Q: What does MACE-MPA-0 (machine-learned potential) give for ordered MgSnSe1.5Te0.5 (Cm)?
A: The formation energy is -0.7 eV/atom.

Task: estimate the HSE06 hybrid DFT result for Al6HfRu3Ti2 (Imm2).
Answer: calculated band gap 0.7 eV

Task: estimate the DFT-LDA result for Ag4V (C2/m) (remark: doubtful: it includes the strain energy of another functional's geometry).
Answer: formation energy 0.3 eV/atom

Task: estimate the HSE06 hybrid DFT result for GaSnZn2Zr2 (P-6m2).
Answer: bulk modulus 112 GPa